Simulation summary

When KMo3Te3 (P63/m) is calculated with HSE06 hybrid DFT, the computed band gap is 0.00 eV.
We ran r2SCAN meta-GGA on orthorhombic Ru$_5$ZnZr$_6$ (Immm, no. 71) and found that its real permittivity ε′ at 633 nm is 4.6 and its Im(ε) at 633 nm is 23.
When trigonal AgAu$_2$BaGa$_2$ (P$\bar{3}$m1, no. 164) is calculated with r2SCAN meta-GGA, the Bader partial charge averaged over Ba sites is 1.33 e, the Bader partial charge averaged over Ag sites is 0.05 e, the Bader partial charge averaged over Au sites is -1.00 e and the Bader partial charge averaged over Ga sites is 0.31 e.
When monoclinic Ga$_2$InMoO$_6$ (C2/c, no. 15) is calculated with r2SCAN+U shifted to the HSE06 gap, the n$_∞$ is 2.02, the electronic part of the relative permittivity (ε$_{el}$) is 4.07, the refractive index at a wavelength of 589 nm is 2.09, the Δn (long-wavelength limit) is 0.080, the optical birefringence at 589 nm is 0.088 and the photon energy hν at the 1 per micron onset of direct absorption is 2.88 eV.
We ran r2SCAN+U+rVV10 on orthorhombic AgBr$_4$CuLi (Imma, no. 74) and found that its PDOS(E$_F$) of silver 4d orbitals per eV per atom of Ag is 0.092, its PDOS(E$_F$) of copper 3d orbitals per eV per atom of Cu is 0.16 and its PDOS(E$_F$) of bromine 4p orbitals per eV per atom of Br is 0.088.
When rhombohedral La$_2$Zn$_{17}$ (R$\bar{3}$m, no. 166) is calculated with r2SCAN meta-GGA, the imaginary part of the interband dielectric function at 3 eV is 14 and the imaginary part of the interband dielectric function at 5 eV is 6.2.
When orthorhombic AlCoGa$_2$Ir$_2$Zr$_3$ (Amm2, no. 38) is calculated with r2SCAN meta-GGA, the PDOS(E$_F$) of zirconium 4d orbitals per eV per atom of Zr is 0.55, the PDOS(E$_F$) of cobalt 3d orbitals per eV per atom of Co is 0.44, the PDOS(E$_F$) of iridium 5d orbitals per eV per atom of Ir is 0.37, the PDOS(E$_F$) of gallium 4s orbitals per eV per atom of Ga is 0.013, the PDOS(E$_F$) of gallium 4p orbitals per eV per atom of Ga is 0.34 and the PDOS(E$_F$) of aluminum 3p orbitals per eV per atom of Al is 0.34.
When orthorhombic Hf$_4$O (Fdd2, no. 43) is calculated with r2SCAN meta-GGA, the absorptive part ε$_2$ of the interband dielectric function averaged from 800 to 2500 nm is 29.
We ran r2SCAN+U on orthorhombic FeInO$_5$Sr$_2$ (Cmc2$_1$, no. 36) and found that its bulk elastic modulus is 108 GPa.
We ran r2SCAN meta-GGA on monoclinic O$_4$PdRu (P2$_1$/c, no. 14) and found that its magnetization M is 0.00 μ_B/atom.
When tetragonal HNiPTh (P4/nmm, no. 129) is calculated with r2SCAN meta-GGA, the P 3p PDOS per atom integrated over occupied states is 3.7, the DOS-weighted average of E − E$_F$ over occupied P 3p states is -4.50 eV, the H 1s PDOS per atom integrated over occupied states is 1.1 and the DOS-weighted average of E − E$_F$ over occupied H 1s states is -5.40 eV.
When monoclinic CrSc$_2$Si$_2$ (C2/m, no. 12) is calculated with r2SCAN meta-GGA, the second-order elastic constant C$_{11}$ is 149 GPa, the second-order elastic constant C$_{12}$ is 70.9 GPa, the second-order elastic constant C$_{13}$ is 62.4 GPa, the second-order elastic constant C$_{22}$ is 172 GPa, the second-order elastic constant C$_{23}$ is 60.8 GPa and the second-order elastic constant C$_{33}$ is 203 GPa.